{"compound": "Ag3P2O7", "space_group": "Cmm2", "method": "r²SCAN", "calculated bandgap [eV]": 0.2}
{"compound": "α-SnS", "space_group": "Pnma", "method": "PBE", "calculated bandgap [eV]": 0.9, "observed": "band gap = 1.1 eV (orthorhombic, approximate)"}
{"compound": "Ag2BCl5", "space_group": "P-1", "method": "HSE06", "calculated bandgap [eV]": 3.0}
{"compound": "BeFeAlO4", "space_group": "Imma", "method": "r2SCAN+U", "calculated bandgap [eV]": 1.6}